Calculations on N(CH3)2 adsorbed on Mo(321) precovered with 13.2 O per nm² (1.67 nm² cell) with rev-vdW-DF2 (remark: the layer has a lower arrangement that the search missed) yield a minimum adsorbate–surface N–Mo distance of 2.12 Å, a max. C-H bond length (adsorbate) of 1.10 Å and a C–N bond length in the adsorbate of 1.49 Å.